Simulation summary

MN15-L predicts that tetragonal francium rubidium tantalum oxide FrRb₂TaO₄ (No. 121) (under biaxial strain of -1% in the (001) plane) has a computed min. direct gap of 3.303 eV.
HSE predicts that orthorhombic LiGaSeS (No. 24) has a computed min. direct gap of 3.660 eV.